Simulation summary

indium oxide chloride (InOCl) (Pmmn); HSE06 hybrid DFT; calculated min. direct gap 4.29 eV